Computed values

| Formula | Symmetry | System | experiment | Theory | Calculated energy gap [eV] |
|---|---|---|---|---|---|
| ordered Ta0.25Nb1.75N3 | Pm, No. 6 | - | - | GAM | 0.00 |
| TaNb10 | C2/m | - | - | HSE12s | 0.00 |
| MgTa2Se2S2 | Pnnm, No. 58 | - | - | revPBE0 | 1.41 |
| (100) Nb6WRh surface | I4/mmm, No. 139 | 11.4 Å thick layer | - | rev-vdW-DF2 | 0.00 |
| Cd2Sn2Bi3Sb | C2, No. 5 | - | - | BEEF-vdW | 0.00 |
| BaCuSe2 | - | (001) surface slab, about 9 Å thick, orientation given in the ordered crystal's axes, with tellurium in place of the outermost selenium | - | rev-vdW-DF2 | 0.00 |
| high tridymite (SiO2) | - | - | SiO2 (α-quartz, P3121): band gap = 8.9 eV | HSE06 | 7.19 |
| Ag4Al3 | - | (100) film, about 11 Å thick ({211} on the underlying cubic axes), with Cu for the outermost Ag | - | r²SCAN | 0.00 |
| (100) CaAl2Se4 surface | I422, No. 97 | 11.2 Å thick layer | - | HISS | 4.08 |
| MgZn2Cd2HgTe6 | Cm | - | - | GW (G0W0@HSE06) | 1.88 |
| (10-10) Sc3Ir2Co surface | P-3m1, No. 164 | 11.6 Å thick layer | - | HSE06 | 0.00 |
| (11-20) SrAuAg2 surface | R3m, No. 160 | 7.0 Å thick layer | - | HSE06 | 0.00 |
| LuSc3Ge4 | Cm | - | - | SOGGA | 0.00 |
| (001) Sc2NiAl4Si2 surface | I4/mmm, No. 139 | 9.3 Å thick layer | - | HSE06 | 0.00 |
| (110) CaZn surface | Pm-3m, No. 221 | 5.1 Å thick layer | - | HSE06 | 0.00 |
| (110) CdO surface | I4/mcm, No. 140 | 10.8 Å thick layer | bulk CdO (phase not stated): band gap = 0.84 eV (indirect) | HSE06 | 1.29 |
| (10-10) Co2Ga2Ge surface | P-3m1, No. 164 | 3.4 Å thick layer | - | WC | 0.00 |
| (100) WPtAu surface | P4/nmm, No. 129 | 6.9 Å thick layer | - | HSE06 | 0.00 |
| LiCrSe2 | - | (11-20) film, about 7 Å thick ({110} on the underlying cubic axes) | - | WC | 0.00 |
| (110) VP surface | I4_1md, No. 109 | 13.3 Å thick layer | - | TASK | 0.00 |
| (10-10) ZrTiSn surface | P-62m, No. 189 | 12.9 Å thick layer | - | LDA | 0.00 |
| CaAuZn3 | - | (100) surface slab, ≈8 Å thick, Au → Ag substitution at the outermost Au sites | - | r²SCAN | 0.00 |
| (11-20) MnFe2Ni surface | P3m1, No. 156 | 4.9 Å thick layer | - | HSE06 | 0.00 |
| RuCoNi3Ag3 | P1, No. 1 | - | - | HSE06 | 0.00 |